At the LAK on r²SCAN geometries level, an O atom (neighbours Ga at 1.86 Å (which has 3 O), Zn at 1.99 Å (4 O), In at 2.09 Å (5 O); 2.78 Å from the defect) at an O vacancy (charge 0; the missing O was bonded to 2 Ga and 1 Zn; nearest metals Ga at 1.3 Å, Ga at 1.5 Å, Zn at 3.1 Å, Ga at 3.9 Å and In at 3.9 Å) in a-InGaZnO₄ at a low density of 5.24 g/cm³ (remark: such values missed their lab check; a learned potential made the glass) shows a quadrupole coupling C_Q of ¹⁷O of 5.12 MHz and a field-gradient asymmetry η of 0.27.
According to HSE06 on r²SCAN geometries, an O atom (bonded to 4 In at 2.15 to 2.34 Å) in amorphous mixed oxide of indium, gallium and zinc in the atomic proportions 3:1:1 (quenched structure 6, no defects) (remark: such values missed their lab check; a learned potential made the glass) has a quadrupole coupling C_Q of ¹⁷O of 4.06 MHz.